1. amorphous SiO2 surface at a coverage of 4.1 Si-CH3 groups per nm², O atom (in C3H6O; bonded to C, and to Si of the surface) of reacted acetone (turned into C4H9O (with CH3 from the slab, on Si)), adsorbed at an areal density of 0.69/nm²: HSE06 ΔSCF on r²SCAN+rVV10 geometries (remark: its lab check passed, but had no case like this; one small patch, and a learned potential made the glass; other products may be lower) core-level O 1s binding energy (from the vacuum level of the adsorbate-free surface, calibrated to one measured line) 536.97 eV, core-level O 1s binding-energy shift (relative to the substrate's own line) -0.30 eV
2. W solute at the Σ5(310)[001] STGB in fcc Cu, one impurity atom per 0.81 nm²: DFT-PBEsol (remark: the same calculation in r2SCAN missed its lab check) segregation energy from a substitutional site in bulk Cu (negative if bound) (most stable site) -0.72 eV
3. 2H-WSe2 (P63/mmc), N on Se's site next to Ta on W's site, 2H polytype, at the measured lattice, charge -1, Cs symmetry, local vibrational mode: the highest of 4: DFT-r2SCAN harmonic wavenumber 599 cm-1, harmonic wavenumber (¹⁵N in place of ¹⁴N at the defect's N) 580 cm-1
4. the reaction MoOCl4* + SiCl3* → MoOCl3* + SiCl4* on Si-terminated hexagonal MoSi2(10-11): rev-vdW-DF2 (remark: this method missed its lab check; further bonds break past the saddle) activation barrier from the separately adsorbed reactants 0.87 eV
5. addition MoOCl4(g) + BCl3(g) → Mo(BCl2O)Cl5(g): transition-state theory with Eckart tunneling on ωB97M-V//ωB97X-D3(BJ) (remark: not checked against measurements; may be far slower at low pressure) log10 of the reaction probability per collision (100 °C, high-pressure limit) -14.1, log10 of the reaction probability per collision (200 °C, high-pressure limit) -12.4, log10 of the reaction probability per collision (300 °C, high-pressure limit) -11.3, log10 of the reaction probability per collision (400 °C, high-pressure limit) -10.5
6. RuO(Me-amd)/Ru(10-15), Me-amd: N,N'-dimethylacetamidinate: r²SCAN+rVV10//rev-vdW-DF2 (remark: the same calculation in rev-vdW-DF2 missed its lab check) formation energy (against Ru(s), CH4(g), NH3(g), H2O(g) and H2(g)) 2.27 eV
7. the reaction H2O* + F* → HF* + OH* on W(110): harmonic transition-state theory on optB88-vdW//rev-vdW-DF2 (remark: the same calculation in rev-vdW-DF2 missed its lab check on barriers; a lower minimum lies just before the saddle) log10 of the forward rate constant in s⁻¹ (200 °C, per site at unit coverages) 7.9, log10 of the forward rate constant in s⁻¹ (300 °C, per site at unit coverages) 8.7, log10 of the forward rate constant in s⁻¹ (400 °C, per site at unit coverages) 9.3
8. polar orthorhombic (Pca21) HfO2 with Ti on 6.25% of the cation sites, (001) film, -3% biaxial strain, Hf30Ti2O64 SQS cell, homogeneous polarization switching via the tetragonal phase: DFT (LDA) (remark: the same calculation in r2SCAN+rVV10 missed its lab check; the tetragonal structure is no minimum here, so the path may pass by others; real films switch at far lower fields) intrinsic coercive field from the path's steepest slope (forward) 20.8 MV/cm, intrinsic coercive field from the path's steepest slope (backward) 20.7 MV/cm
9. AlF/Ir(111): rev-vdW-DF2 (remark: this method missed its lab check) adsorption energy (negative if bound) -3.39 eV, formation energy (against Al(s), HF(g) and H2(g)) -3.34 eV
10. neutral Mg atom interacting with a neutral Sr atom in vacuum, interaction energy as a fraction of the bare internuclear repulsion, lowest state identified: scalar-relativistic r²SCAN (remark: not checked against measurements) screening function (1.8 Å apart) 0.00211, screening function (2 Å apart) 0.00147, screening function (2.2 Å apart) 0.00108, screening function (2.4 Å apart) 0.000777, screening function (2.6 Å apart) 0.000524, screening function (2.8 Å apart) 0.000360
11. cubic Ni3Si (Pm-3m), bound F–vacancy pair, with the vacancy on the Si site,, F coordination: 12 Ni, incl. E_f(V_Si) vs. elemental Si, F source: HF, H2 released: PBEsol on rescaled r²SCAN geometries (remark: not checked against measurements) solution energy (without zero-point energy) 5.92 eV
12. ClF3 on clean Co(0001), coverage 1.19 per nm², reacted: split into Cl (on Co) and 3 × F (on Co), 3 Cl-F bonds opened: r²SCAN+rVV10 shortest bond from adsorbate Cl to surface Co 2.28 Å, shortest bond from adsorbate F to surface Co 1.97 Å
13. monoclinic ZnGaInO4 (P2/m), Ga vacancy paired with Si on the Ga site, Ga and Zn ordered in rows, charge -2, C1 symmetry, local vibrational mode: the 4th highest of 4, mainly a stretch of O-Si: DFT-r2SCAN share of the mode's kinetic energy (on an O 1.68 Å from the defect's Si) 0.39, share of the mode's kinetic energy (on the defect's Si) 0.31, share of the mode's kinetic energy (on an O 1.67 Å from the defect's Si) 0.18, share of the mode's kinetic energy (on an O 1.65 Å from the defect's Si) 0.04
14. the reaction CH3C(CH2)OH* → CH3C(CH)OH* + H* on Si-terminated CoSi2(111): harmonic transition-state theory on optB88-vdW//rev-vdW-DF2 (remark: the same calculation in rev-vdW-DF2 missed its lab check on barriers) log10 of the forward rate constant in s⁻¹ (200 °C) 7.1, log10 of the forward rate constant in s⁻¹ (300 °C) 8.1, log10 of the forward rate constant in s⁻¹ (400 °C) 8.7, log10 of the backward rate constant in s⁻¹ (300 °C, per site at unit coverages) 6.4, log10 of the reaction probability per collision from the gas (300 °C) -1.8
15. β-Si3N4(0001) slab terminated by 6.0 NH2 and 6.0 NH per square nanometer of surface, Si atom (in Cl5Si2; bonded to 2 Cl and Si, and to N of the surface) of the adsorbed product of the step N-H* + Si2Cl6 → N-Si(SiCl3)Cl2* + HCl (SiCl3 = trichlorosilyl), adsorbed at an areal density of 0.67/nm²: r²SCAN ΔSCF on r²SCAN+rVV10 geometries (remark: its lab check passed, but had no case like this; the product may have lower forms) core-level Si 2p3/2 binding energy (from the vacuum level of the adsorbate-free surface, calibrated to one measured line) 106.61 eV, core-level Si 2p3/2 binding-energy shift (relative to the substrate's own line) 1.94 eV, initial-state part of the Si 2p3/2 shift (relative to the substrate's own line) 1.97 eV, final-state (screening) part of the Si 2p3/2 shift (relative to the substrate's own line) -0.03 eV
16. the reaction MoF5* + SiH3* → MoF4* + SiH3F* on Si-terminated Mo3Si(110): harmonic transition-state theory on r²SCAN+rVV10//rev-vdW-DF2 (remark: the same calculation in rev-vdW-DF2 missed its lab check on barriers; a bond is so stretched that an adsorbate may be little more than its pieces) log10 of the backward rate constant in s⁻¹ (300 °C, per site at unit coverages) -0.4
17. A-type La2O3, Mn on the La site, M_tot = 2 μ_B at q = +4, M_tot = 1 μ_B at q = +3: DFT-r2SCAN (remark: the spin is unsure; may be a broken-symmetry spin state; one charge would lose its carrier to a band; the host also self-traps holes; such barriers missed their lab check, and real ones can be far lower) classical capture barrier from the configuration-coordinate curves (hole capture at charge +3) 0.30 eV
18. otherwise bare Si(001)-(2×1), reaction CH3* + H* → CH4(g) (recombinative desorption) at neighbouring atoms of two dimers in one row (Si-CH3 and Si-H), 2.36 nm² surface cell: r²SCAN+rVV10 C-H distance at the transition state (a bond that the reaction forms) 1.41 Å, Si-C distance at the transition state (a bond that the reaction breaks) 2.10 Å, Si-H distance at the transition state (a bond that the reaction breaks) 1.91 Å, lower bound on the transition state's imaginary frequency 1314 cm-1
19. neutral Co atom interacting with a neutral Se atom in vacuum, lowest electronic state found, classical scattering, repulsive part of the potential, vs. center-of-mass energy: scalar-relativistic r²SCAN (remark: not checked against measurements) momentum-transfer cross section (at 100 eV) 3.61 Å², momentum-transfer cross section (at 300 eV) 2.31 Å², momentum-transfer cross section (at 1000 eV) 1.26 Å², momentum-transfer cross section (at 3000 eV) 0.632 Å²
20. orthorhombic HfO2 (Pca2_1), Si interstitial, in the most stable geometry along its diffusion pathway: DFT-r2SCAN (remark: a rival form or path lies close; not checked against measurements) relaxation volume (charge +4, Fermi level at the valence band top) 18.3 Å³, relaxation volume (charge +4, Fermi level at the conduction band bottom) 25.5 Å³
21. Co/Si-terminated B20 CoSi(210) with a flat, clean surface, cut with its top layer 0.18 Å above the next (Co/Si) layer, termination variant 1, primitive surface cell: LAK + Boltzmann transport (remark: the same calculation in r2SCAN missed its lab check on pure metals; leaves out conduction by topological surface states; a lower electronic state was found but not used) diffuseness 1 - p of electron scattering (share of drift momentum lost, 0 if specular) 0.310, added resistivity times thickness per surface of a thick film (averaged over current directions) 74.27 μΩ cm nm, added resistivity times thickness per surface of a thick film (current along [001]) 38.95 μΩ cm nm, added resistivity times thickness per surface of a thick film (current along [1-20]) 109.55 μΩ cm nm, diffuseness 1 - p of electron scattering (share of drift momentum lost, 0 if specular) (before relaxation) 0.297, added resistivity times thickness per surface of a thick film (if it were fully diffuse) 239.30 μΩ cm nm
22. zinc blende AlN doped with 41.7% Lu on the cation sites, fully relaxed Al28Lu20N48 supercell, one special quasi-random structure: r²SCAN+rVV10 (remark: not checked against measurements) energy relative to the wurtzite phase 103.1 meV per formula unit
23. amorphous Ta2O5 with 4.7 OH/nm², inhibitor layer of butylphosphonic acid (bound by BuPO3H2 + OH* → PC4H10O3* + H2O), 1.27 nm² supercell: optB88-vdW//r²SCAN+rVV10 (remark: r2SCAN+rVV10 missed its lab check on layers' densities and losses; one patch of a glass that a learned potential made; sensitive to the site; the slab has a lower form) saturation coverage (until sites run out or further molecules gain over 1.2 eV less than the first) 4.7 molecules per nm²
24. BN (F-43m), vacancy of B, charge 0, spin 3/2, about Td symmetry, nucleus: B with 4 N at 1.56 Å, 2.97 Å from the atom with the most spin, mean of 6 alike: DFT-HSE06 (remark: in a test radical the isotropic part was over 25% off the all-electron value) principal ¹¹B hyperfine value (smallest in size) 0.39 MHz, principal ¹¹B hyperfine value (middle in size) -0.57 MHz, principal ¹¹B hyperfine value (largest in size) -0.85 MHz, core-polarization part of the isotropic ¹¹B hyperfine coupling 0.02 MHz
25. m-phase ZrO2 (P21/c) containing scandium at 3.12% and vanadium at 3.12% of all cations, fully relaxed Zr30ScVO64 supercell, one special quasi-random structure: DFT-r2SCAN (remark: not checked against measurements) shortest edge of the pseudocubic cell 5.148 Å, middle edge of the pseudocubic cell 5.194 Å, longest edge of the pseudocubic cell 5.352 Å
26. gas-phase bond fission of SOF yielding SF + O: ωB97M-V//ωB97X-D3(BJ) (remark: not checked against measurements) bond dissociation energy at 0 K 5.37 eV
27. the reaction Ni(cyclo[C(CHCH3)CHCHCHCH])(EtCp)* → Ni(EtCp)* + cyclo[C(CHCH3)CHCHCHCH]* on Ni/Si-terminated NiSi(111): r²SCAN+rVV10//rev-vdW-DF2 (remark: this method puts whole depositions too far uphill) reaction energy (each species adsorbed separately) -1.11 eV
28. reaction Al(N(CH3)2)Cl2* → Al(N(CH3)2)Cl* + Cl* on Al-terminated θ-CuAl2(001): r²SCAN+rVV10//rev-vdW-DF2 (remark: this method puts whole depositions too far uphill) reaction energy (each species adsorbed separately) 0.15 eV
29. decomposition of surface-bound Ta(CO)2 to surface-bound Ta(CO) and CO on silicon-terminated TaSi2(10-12): harmonic transition-state theory on rev-vdW-DF2 (remark: this method missed its lab check on barriers; the surface itself rearranges; the barrier may be too low, as DFT didn't follow the whole path) log10 of the backward rate constant in s⁻¹ (300 °C, per site at unit coverages) 7.2
30. CO on clean Ni(111), molecularly adsorbed at 1.20 per nm²: r²SCAN+rVV10 deformation energy of the surface 0.05 eV, deformation energy of the adsorbate 0.14 eV, interaction energy of the deformed adsorbate and surface -2.22 eV, nonlocal dispersion term of the adsorption energy -0.16 eV, zero-point energy change on adsorption 0.05 eV, highest harmonic wavenumber of the adsorbate 1812 cm-1
31. surface reaction SiIOC(CH3)(CHC(CH3)(O))(ads) → acac(ads) + SiI(ads) on NiSi2(111) with Si termination, acac: acetylacetonate: harmonic transition-state theory on r²SCAN+rVV10//rev-vdW-DF2 (remark: the same calculation in rev-vdW-DF2 missed its lab check on barriers) log10 of the forward rate constant in s⁻¹ (200 °C) 0.0, log10 of the forward rate constant in s⁻¹ (300 °C) 2.5, log10 of the forward rate constant in s⁻¹ (400 °C) 4.2, log10 of the backward rate constant in s⁻¹ (300 °C, per site at unit coverages) 6.9
32. amorphous In-Ga oxide (In:Ga = 1:5), O atom (of a hydroxyl; neighbours Ga at 1.97 Å (which has 6 O), In at 2.21 Å (5 O), In at 2.63 Å (5 O); H at 0.992 Å; 0.99 Å from the defect) at interstitial H (charge -1; as a hydroxyl; nearest metals Ga at 2.4 Å, Ga at 2.4 Å, In at 2.5 Å, In at 2.6 Å and Ga at 3.0 Å): LAK on r²SCAN geometries (remark: such values missed their lab check; a learned potential made the glass; metals trap two of the electrons, and in HSE06 such forms are almost never as stable as charge +1) quadrupole coupling C_Q of ¹⁷O -4.32 MHz, field-gradient asymmetry η 0.40